Calculated properties

Calculations on hexagonal VMn₂Sb₃ (space group P6₃/mcm) with r2SCAN meta-GGA yield a highest magnetic moment on any atom of 3.95 μ_B, a saturation magnetization of 0.88 T, an abs(P(EF)) of 45 % and an energy by which FM order is favored over the best competing order of 42.5 meV per magnetic atom.

With r2SCAN+U, we obtain for NiFeF6 (space group P4/mmm) a highest magnetic moment on any atom of 4.03 μ_B and an abs(P(EF)) of 100 %.